First-principles data

compound  symmetry  functional  remark  result
Mg2Sn2PAs3  P1  r2SCAN meta-GGA  -  unit cell dimension a 6.022 angstrom; length of lattice vector b 6.059 angstrom; unit cell dimension c 7.276 angstrom; density 4.178 g cm⁻³; average nearest-neighbour interatomic distance 2.567 angstrom
C8H32B6CrO2  P21/c  DFT (PBEsol)  not the ground state; doubtful: the run may have ended in a false, metastable or unconverged electronic or spin state  net spin moment 0.0 Bohr magnetons per atom